MnPdF6 (R-3) was studied in r2SCAN+U, where its valence-band separation E_v1 − E_v2 within the VBM spin channel equals 0.02 eV.

Within r2SCAN+rVV10, Ca5SbP2 (I4/mcm) is found to have a valence-band separation E_v1 − E_v2 within the VBM spin channel of 0.06 eV.

Within r2SCAN meta-GGA, RbTeF6 (R-3m) is found to have a valence-band separation E_v1 − E_v2 within the VBM spin channel of 0.00 eV.

Within r2SCAN meta-GGA, Ag2CdF6 (P-1) is found to have a valence-band separation E_v1 − E_v2 within the VBM spin channel of 0.00 eV.

Within r2SCAN+rVV10, CuPdCl4 (P-1) is found to have a valence-band separation E_v1 − E_v2 within the VBM spin channel of 0.00 eV.

Within r2SCAN meta-GGA, Ca6N3Se (P21/m) is found to have a valence-band separation E_v1 − E_v2 within the VBM spin channel of 1.01 eV.

Within r2SCAN+rVV10, Ca5P3 (I4/mcm) is found to have a valence-band separation E_v1 − E_v2 within the VBM spin channel of 0.15 eV.

Pb3IrO7 (Cmcm) was studied in r2SCAN meta-GGA, where its valence-band separation E_v1 − E_v2 within the VBM spin channel equals 0.00 eV.